Simulation summary

LAK on r²SCAN geometries predicts that α-Ga₂O₃ (R-3c) with 1.56 % of the Ga atoms substituted by Ti, i.e. 6.5×10²⁰ Ti per cm³ (neutral dopants repeated periodically, r2SCAN lattice constants of the undoped host, site symmetry 1, SOC neglected) (remark: not checked against measurements; another form is close in energy, and other methods may prefer it) has an electron–dopant scattering potential (rms matrix element × cell volume) for states 0.59 Å⁻¹ apart and 1.04 eV from the band edge of 44 eV Å³.
HSE06 on r²SCAN geometries predicts that Si₃Ge (space group P-4m2) in which Pb replaces 1.04% of the Si atoms (3.8×10²⁰ cm⁻³) (ordered (non-random) alloy, ordered array of neutral dopants, site adjacent to 2 Si and 2 Ge atoms, undoped-host r2SCAN cell, site point group C2v, SOC off) (remark: not checked against measurements; another form is close in energy, and other methods may prefer it) has an electron–dopant scattering potential (rms matrix element × cell volume) for states 0.57 Å⁻¹ apart and 0.21 eV from the band edge of 34 eV Å³.
HSE06 on r²SCAN geometries predicts that R3m-phase InGaZnO₄ doped on the In site at B/(B + In) = 11.1 at.% (1.4×10²¹ B atoms/cm³) (periodically doped crystal, Ga and Zn segregated by layer, neutral dopants in a Cs configuration, cell held at the pristine r2SCAN size and shape, no spin-orbit interaction) (remark: not checked against measurements; another form is close in energy, and other methods may prefer it) has an electron–dopant scattering potential (rms matrix element × cell volume) for states 0.73 Å⁻¹ apart and 1.51 eV from the band edge of 89 eV Å³.
LAK on r²SCAN geometries gives InGaZnO₄:B (R3m) at a doping concentration of 7.7×10²⁰ cm⁻³ (6.25% of In replaced) (Ga and Zn on distinct layers, neutral supercell dopants, host r2SCAN lattice constants, 3m site symmetry, SOC neglected) (remark: not checked against measurements; another form is close in energy, and other methods may prefer it) an electron–dopant scattering potential (rms matrix element × cell volume) for states 0.60 Å⁻¹ apart and 1.09 eV from the band edge of 66 eV Å³.
LAK on r²SCAN geometries predicts that heavily doped ZnTe (F-43m) with 1.56% substitution of Te by I ([I] = 2.8×10²⁰ cm⁻³) (neutral dopants in a periodic supercell, lattice constants fixed at the undoped r2SCAN+rVV10 values, without SOC) (remark: not checked against measurements) has an electron–dopant scattering potential (rms matrix element × cell volume) for states 0.90 Å⁻¹ apart and 0.42 eV from the band edge of 110 eV Å³.
TASK on r²SCAN geometries gives R3m-phase InGaZnO₄ doped on the Zn site at Y/(Y + Zn) = 11.1 at.% (1.4×10²¹ Y atoms/cm³) (gallium and zinc occupying different crystal layers, neutral dopant superlattice, r2SCAN cell parameters of the undoped host, SOC excluded) (remark: not checked against measurements) an electron–dopant scattering potential (rms matrix element × cell volume) for states 0.73 Å⁻¹ apart and 1.51 eV from the band edge of 14 eV Å³.
HSE06 on r²SCAN geometries gives crystalline AlSb (F-43m) containing 6.25 Te_Sb impurities per hundred Sb sites (1.1×10²¹ cm⁻³) (neutral dopants in a periodic supercell, lattice constants fixed at the undoped r2SCAN+rVV10 values, without SOC) (remark: not checked against measurements) an electron–dopant scattering potential (rms matrix element × cell volume) for states 1.02 Å⁻¹ apart and 0.02 eV from the band edge of 53 eV Å³.
LAK on r²SCAN geometries gives InGaZnO₄:Ta (R3m) at a doping concentration of 7.7×10²⁰ cm⁻³ (6.25% of Zn replaced) (periodically doped crystal, Ga and Zn segregated by layer, neutral dopants in a Cs configuration, cell held at the pristine r2SCAN size and shape, no spin-orbit interaction) (remark: not checked against measurements) an electron–dopant scattering potential (rms matrix element × cell volume) for states 0.60 Å⁻¹ apart and 1.09 eV from the band edge of 31 eV Å³.
r2SCAN meta-GGA predicts that α-phase Ga₂O₃ (space group R-3c) with 2.08% of the O atoms replaced by F (1.3×10²¹ cm⁻³) (periodic dopants in the neutral charge state, lattice vectors of the r2SCAN-relaxed undoped host, spin-orbit effects omitted) (remark: not checked against measurements) has an electron–dopant scattering potential (rms matrix element × cell volume) for states 0.70 Å⁻¹ apart and 1.31 eV from the band edge of 30 eV Å³.
LAK on r²SCAN geometries predicts that Ce-doped anatase TiO₂ (I41/amd) with 1.56% of the Ti sites substituted (4.6×10²⁰ cm⁻³) (periodic dopants in the neutral charge state, lattice vectors of the r2SCAN-relaxed undoped host, spin-orbit effects omitted) (remark: not checked against measurements) has an electron–dopant scattering potential (rms matrix element × cell volume) for states 0.66 Å⁻¹ apart and 0.12 eV from the band edge of 70 eV Å³.
r2SCAN meta-GGA predicts that crystalline BP (F-43m) containing 3.12 Te_P impurities per hundred P sites (1.3×10²¹ cm⁻³) (periodic dopants in the neutral charge state, lattice vectors of the r2SCAN-relaxed undoped host, spin-orbit effects omitted) (remark: not checked against measurements) has an electron–dopant scattering potential (rms matrix element × cell volume) for states 0.69 Å⁻¹ apart and 0.04 eV from the band edge of 14 eV Å³.
HSE06 on r²SCAN+rVV10 geometries gives molybdenum-doped 2H-WSe₂ (P63/mmc) at a doping level of 6.7×10²⁰ atoms/cm³ (4.17% W-site substitution) (ordered uncharged dopants in a bulk layered crystal, r2SCAN+rVV10-optimized lattice of the undoped material, spin-orbit effects ignored) (remark: not checked against measurements) an electron–dopant scattering potential (rms matrix element × cell volume) for states 0.64 Å⁻¹ apart and 0.01 eV from the band edge of 9 eV Å³.
LAK on r²SCAN geometries gives BAs (F-43m) with Ge on 3.12% of the B sites (1.1×10²¹ cm⁻³) (periodic array of neutral dopants, at the undoped r2SCAN lattice, no spin-orbit coupling) (remark: not checked against measurements) an electron–dopant scattering potential (rms matrix element × cell volume) for states 0.66 Å⁻¹ apart and 0.01 eV from the band edge of 11 eV Å³.
r2SCAN meta-GGA gives α-Ga₂O₃ (R-3c) with 1.56 % of the Ga atoms substituted by Zr, i.e. 6.5×10²⁰ Zr per cm³ (periodic dopants in the neutral charge state, lattice vectors of the r2SCAN-relaxed undoped host, spin-orbit effects omitted) (remark: not checked against measurements) an electron–dopant scattering potential (rms matrix element × cell volume) for states 0.59 Å⁻¹ apart and 1.04 eV from the band edge of 25 eV Å³.